crystal, symmetry, case, theory, mean NN distance [Å], average Au-site bond length (4 nearest neighbors) [Å]
AuGaSTe, "I212121, #24", same cell size and shape as AgGaSTe, r²SCAN, 2.481, 2.671